Within r²SCAN+rVV10, a (-201) slab in vacuum with 4 cation layers cleaved from bulk θ-Al<sub>2</sub>O<sub>3</sub> (space group C2/m) (indices in the a, b, c = 11.8, 2.9, 5.6 Å setting, adsorbate-free) (remark: not checked against measurements) is found to have an energy of the crystal that it was cut from relative to the bulk α (corundum, R-3c) phase of 76.9 meV per cation.
the fcc Cu(111) / Mo-terminated A15 Mo3Al(001) junction (bottom-up layer order, 18:4 surface-cell ratio, up to 2.2% applied strain, close-packed rows parallel) was studied in r²SCAN + Landauer transport (remark: this method missed its lab check on sharp joins of pure metals; an idealized interface), where its RA product equals 2.19 fΩ m², its average electron reflection coefficient, incident from the bottom Cu equals 74.4 %, its R̄ for electrons incident from the upper Mo<sub>3</sub>Al equals 50.4 % and its Landauer conductance per unit cross-sectional area equals 0.2855 ×10¹⁵ S/m².
a single silver adatom on the (111) surface of TiN with a full monolayer of oxygen where the next nitrogen layer would be was studied in rev-vdW-DF2 (remark: the same calculation in r2SCAN+rVV10 missed its lab check on barriers; an idealized termination), where its hopping barrier along the easiest diffusion direction equals 0.050 eV.
Within r²SCAN, Cr migration by the interstitial mechanism in HfZrO4 (Pc) (an ordered alloy, path: the lowest for long-range travel along one line, charge +3) (remark: a rival form or path lies close; the supercell may bias an open shell's anisotropy; not checked against measurements) is found to have a lowest principal value of the elastic dipole difference, saddle point minus orientation-averaged ground state (positive = expansive) of -12.0 eV, a middle principal value of the elastic dipole difference between the transition state and the orientational average of the ground state, positive for expansion of -9.8 eV and a largest principal value of the saddle-point elastic dipole tensor relative to the orientationally averaged ground-state dipole tensor (positive for lattice expansion) of 8.3 eV.
Ta in place of Hf paired with N in place of O at the 180° domain wall on (010) in polar orthorhombic (Pca21) Hf0.5Zr0.5O2 (with the tetragonal pattern reversed and the polar layers in register, which is locally Pbca, cations ordered in planes that alternate along c, charge 0, defect at (0, 0, 0) and (0.25, -0.25, 0.25) of the non-polar parent's cell, 3-fold O site, one defect per 53 Å² of wall) was studied in r²SCAN on r²SCAN+rVV10 geometries (remark: not checked against measurements), where its E<sub>b</sub> to the domain wall (positive if attractive) equals 0.087 eV and its unsigned energy difference of the defect between the two domains equals 0.001 eV.
A Zn atom (bonded to 5 O at 1.97 to 2.09 Å) in a-In–Ga–Zn–O with cation ratio In:Ga:Zn = 2:1:1 (melt-quench model no. 4, without defects) was studied in LAK on r²SCAN geometries (remark: such values missed their lab check; a learned potential made the glass), where its nuclear quadrupole coupling constant C_Q of ⁶⁷Zn equals 22.0 MHz.
silicon carbide (P6<sub>3</sub>mc) (4H, tensile loading ∥ [2-1-10], uniaxial stress state) was studied in r²SCAN, where its Young's modulus E in the linear elastic regime equals 503 GPa.
Within r²SCAN, N on O's site in amorphous In-Ga oxide (In:Ga = 3:1) (at an O site originally bonded to Ga at 1.82 Å, In at 2.23 Å, In at 2.24 Å) (remark: a learned potential made the glass; not checked against measurements, and a related check on crystals missed; a single hole may be bound too weakly; one site in one model) is found to have a donor ionization energy (0/+1) of 0.42 eV, a trap depth E<sub>c</sub> − E<sub>t</sub> (−1/0) of 0.33 eV, a trap level E<sub>t</sub> − E<sub>v</sub> (0/+1) of 0.86 eV and an acceptor ionization energy (−1/0) of 0.95 eV.
Within LC-ωPBE, a dangling bond of O3≡Si• type near the Si(110)/SiO<sub>2</sub> interface (4.3 Å into the amorphous SiO2 from interface 2, total charge 0, reaction: Si• + H2 → Si-H + H) (remark: one path at one site in one model; the products have a lower arrangement; the same calculation in HSE06 missed its lab check) is found to have a final-state energy, E<sub>FS</sub>, with the bare neutral dangling bond and H<sub>2</sub> in the gas phase as the energy zero of 0.49 eV.
a vacant O site near the interface of SiO<sub>2</sub> on both polar faces of GaN (1.8 Å into the amorphous SiO2 from interface 2, the N face, (000-1), of GaN against SiO2, at a site bonded to 1 Ga + 1 Si, Fermi level at the VBM of GaN, against O2 molecules) was studied in HSE (remark: one site in one model; not checked against measurements), where its formation energy of the 0 charge state equals 3.88 eV.
Within ωB97M-V, the gas-phase reaction Hf(NiPr2)4 → HfH(NiPr2)3 + iPrN=CMe2 is found to have a modulus of the imaginary harmonic frequency of the transition structure of 102 cm⁻¹, a C···H separation in the TS structure for the bond undergoing scission of 2.067 Å, a Hf···N separation in the TS structure for the bond undergoing scission of 2.499 Å and a d(Hf-H) of the forming bond in the transition state of 1.894 Å.
Within ωB97M-V//ωB97X-D3(BJ), the gas-phase dissociation Ta(OEt)2⁻ → Ta(OEt)⁻ + OEt (remark: not checked against measurements; a ground state's spin is unsure; a structure keeps a stray imaginary mode) is found to have an energy change on dissociation at 0 K of 5.39 eV.
Within LDA, perovskite SrTiO3 with 1 Zn for Ti and 2 Ta for Ti in 8 formula units (lowest arrangement found, stress-free, space group P1, pseudocubic axes a ≤ b ≤ c, single domain at 0 K and fixed strain) (remark: the same calculation in r2SCAN+rVV10 missed its lab check; a very soft mode makes the permittivity uncertain along one axis; the cell is polar, so this may be a frozen ferroelectric's response; its symmetry isn't settled; omits the quantum motion that keeps real SrTiO3 non-polar) is found to have a ⟨ε<sub>s</sub>⟩ of 121, an ε<sub>s</sub> along a of 144, a static dielectric tensor component ε<sub>bb</sub> of 135 and a c-axis static dielectric constant of 84.1.
An In atom (bonded to 5 O; 3.00 Å from the defect) at an O vacancy (charge +2; the missing O was bonded to 3 In; nearest metals In at 2.3 Å, In at 2.5 Å, In at 3.0 Å, In at 3.2 Å and In at 3.3 Å) in a-In–Ga–Zn–O with cation ratio In:Ga:Zn = 5:1:6 was studied in r²SCAN (remark: such values missed their lab check, which had only other elements; a learned potential made the glass; includes a lasting rearrangement of the glass), where its C_Q(¹¹⁵In) equals 198 MHz and its η<sub>Q</sub> equals 0.25.
Dicarbonyl(cyclopentadienyl)(ethyl)ruthenium adsorbed on a full inhibitor layer of acetylacetone (enol) (bound by Hacac + NH2* → C5H7O2* + NH3; 3.4 per nm²), less one molecule per cell, on a-Si<sub>3</sub>N<sub>4</sub> surface bearing 4.3 NH<sub>2</sub> groups and 4.3 NH groups per nm² (10 Pa gas pressure, 1.16 nm² cell) was studied in transition-state theory on r²SCAN+rVV10 (remark: not checked against measurements; one patch of a glass that a learned potential made; the slab has a lower form; with estimated vibrations), where its log10 of the equilibrium fractional coverage by the intact molecule at 250 °C, ignoring reactions equals -6.7.
Within r²SCAN molecular dynamics, one impact of a neutral 56 eV Ar atom on graphite(0001) (incident along the normal, on a line that passes 0.70 Å from C at the top and 0.72 Å from C at the top, slab at 0 K, at the moment of the greatest force on the projectile) (remark: the total energy wasn't well conserved; one trajectory, not a mean) is found to have an E<sub>kin</sub> of the projectile of 23.40 eV.
the gas-phase dissociation RuOCl2⁻ → RuOCl⁻ + Cl was studied in ωB97M-V//ωB97X-D3(BJ) (remark: not checked against measurements), where its energy change on dissociation at 0 K equals 4.07 eV.
Within ωB97M-V//PBE0-D3(BJ), the gas-phase reaction SnMe2F2 → SnMe2F + F is found to have a bond strength as the dissociation enthalpy at T = 298 K of 506.4 kJ mol⁻¹, a ΔG<sub>rxn</sub> at 298 K and 1 bar of 464 kJ mol⁻¹, a ΔG<sub>rxn</sub> at 500 K and 1 bar of 434 kJ mol⁻¹ and a ΔG<sub>rxn</sub> at 700 K and 1 bar of 404 kJ mol⁻¹.
Within r²SCAN+rVV10, MoF<sub>6</sub>(ads) on a-InGaZnO<sub>4</sub>, OH site density 6.9 /nm² (associative (non-dissociative) adsorption at 0.86 nm⁻²) (remark: one small patch, and a learned potential made the glass; the surface is metastable, as it has a lower form; at best metastable, as a reacted form is lower in r2SCAN+rVV10; a bond of the surface opens) is found to have an adsorbate net charge from Bader analysis of -0.73 e and a vacuum level shift ΔE<sub>vac</sub> due to adsorption of 1.15 eV.
Within RPBE//rev-vdW-DF2, the dissociation of adsorbed SiH<sub>2</sub>Cl<sub>2</sub> into adsorbed SiH<sub>2</sub>Cl and Cl on Cu(111) (remark: the reactant is unbound in this method, so this means little) is found to have an activation energy from the adsorbed reactant of 0.54 eV.
Within CCSD(T)//ωB97X-D3(BJ), gaseous MoOCl3 (name: trichlorooxomolybdenum) (remark: not checked against measurements) is found to have a vertical ionization potential of 8.86 eV, an AIE of 8.62 eV, a VEA of 2.50 eV, an EA_adiab of 3.07 eV and a negative-ion vertical detachment energy of 3.41 eV.
Within B2GP-PLYP-D3(BJ)//ωB97X-D3(BJ), the gas-phase dissociative electron attachment e⁻ + MnOCl → MnCl⁻ + O (remark: not checked against measurements) is found to have a reaction threshold energy from thermochemistry at 0 K of 2.41 eV.
Within r²SCAN+rVV10, single V atom on freestanding 1H-MoSe<sub>2</sub> monolayer with an Se divacancy formed by removing the top and bottom Se atoms of one column (remark: not checked against measurements; leaving the opening costs more) is found to have a trans-sheet penetration energy barrier measured from the as-landed position of 1.55 eV.
The removal of one surface atom as H2O(g) on hydroxylated rutile SnO2(110), with 4.7 terminal OH and 4.7 bridging OH per nm², after adsorbing 4.7 HCl per nm² (1.29 nm² cell) was studied in HSE06//r²SCAN+rVV10 (remark: not checked against measurements; an upper bound; sensitive to the slab's thickness), where its minimum removal energy over the sites sampled, any ligands coming from the surface equals 0.74 eV.
an O vacancy in amorphous In-Ga-Zn oxide (In:Ga:Zn = 4:1:1) (174-atom sample no. 1, Fermi level at the conduction band minimum, against ½O2) was studied in HSE06 (relaxed in HSE06) (remark: a learned potential made the glass; not checked against measurements), where its sum of the lowest formation energy and the long-range migration barrier, charge +2 equals 2.67 eV.
Within r²SCAN+rVV10//rev-vdW-DF2, *CH<sub>2</sub> → *CH + *H on TaSi<sub>2</sub>(10-12) (Si-terminated) (remark: not checked against measurements; the surface itself rearranges) is found to have a reaction energy at infinite separation of the adsorbed species of -0.25 eV.
The reaction Mg(CO)* + 2 Cl* → Mg vacancy + MgCl2(CO)(g) at a top Mg atom (originally bonded to 5 Cl) on (10-14) MgCl<sub>2</sub> (1.56 nm² supercell) was studied in r²SCAN+rVV10 (remark: not checked against measurements), where its E<sub>des</sub>(etch product) equals 3.34 eV.
Within r²SCAN ΔSCF on r²SCAN+rVV10 geometries, a C atom (in C3H7O; bonded to H, O and 2 C) of reacted acetone (turned into C3H7O (with H from the slab, on Si)) on Si(100)-(2×1):H with H–Si–Si–H dimers (adsorbate coverage of 0.85 per nm²) (remark: other products may be lower) is found to have a C 1s BE (vs. E<sub>vac</sub> of the adsorbate-free surface, one-point calibration to experiment) of 290.95 eV.
MnP-type PdGe (Pnma) (r2SCAN structure, axes b < a < c) was studied in r²SCAN, where its ballistic-limit conductance per cross-sectional area, current crossing the (111) plane equals 0.516 ×10¹⁵ S/m².
An N atom (in C6H17HfN2Se; bonded to 2 C and Hf; one of 2 alike) of the adsorbed product of the step O-Hf(NEtMe)3* + H2Se → O-Hf(NEtMe)2(SeH)* + HNEtMe (earlier: Hf(NEtMe)4 binds at O-H and loses NEtMe as HNEtMe) on SiO<sub>2</sub>(101) (α-cristobalite, single SiOH: 4.9 nm⁻²) (adsorbate coverage of 0.61 per nm²) was studied in r²SCAN on r²SCAN+rVV10 geometries (remark: the product may have lower forms), where its ground-state partial charge on N from Bader analysis equals -1.27 e, its Bader charge on N in the core-hole state, including the charge of the hole equals -1.19 e and its gain in QTAIM electron population of the adsorbate due to the core hole (exaggerates the charge transfer) equals 0.12.
o-ZrO<sub>2</sub> (Pca2₁, polar) with 1.56% of O sites vacant and uncompensated (film orientation: (001), biaxial strain: +2%, cell: Zr<sub>32</sub>O<sub>63</sub>, single domain, long axis: 1, polarization direction (fluorite reference): 3) was studied in r²SCAN (remark: not checked against measurements), where its stress-form piezoelectric constant (e33) equals -2.30 C m⁻², its stress-form piezoelectric constant (e31) equals -3.22 C m⁻², its stress-form piezoelectric constant (e32) equals -2.22 C m⁻², its stress-form piezoelectric constant (e15) equals -0.58 C m⁻² and its stress-form piezoelectric constant (e24) equals 0.56 C m⁻².
Within optB88-vdW//rev-vdW-DF2, the bond-breaking step CHCHC* → CCHC* + hydrogen adatom on rhodium (111) with a preadsorbed CN density of 2.0 nm⁻² (supercell area of 1.01 nm²) (remark: the same calculation in rev-vdW-DF2 missed its lab check on clean surfaces' barriers) is found to have an activation energy from the adsorbed reactant of 0.90 eV, a reverse activation barrier from the separately adsorbed products of 0.46 eV and a ΔE<sub>TS</sub> relative to the clean surface (gas-phase reference for both) of 0.04 eV.